With HSEsol, we obtain for clinopyroxene CaZnGe2O6 [C2/c] a net magnetization of 0.00 μB/atom.